an extra Ru atom in hydrogenated amorphous silicon carbonitride (SiCN:H) with 21% H, mean over cells' lowest sites / PBEsol on r2SCAN geometries (remark: not checked against measurements; the glass is a bond-switching model; the guest binds to a flaw of the glass in some cells; this method may prefer other sites; charge or spin leaves the guest in some cells; an electronic state is unsure) / acceptor level (-/0) above E$_{v}$: 1.53 eV